DFT results

We ran DD-PBE0 on r2SCAN geometries on an extra Cu atom in amorphous SiOₓ with x = 1.5 (charge 0, mean over cells) (remark: not checked against measurements; the glass is a bond-switching model) and found that its barrier to migrate 10 Å from its lowest site is 1.24 eV.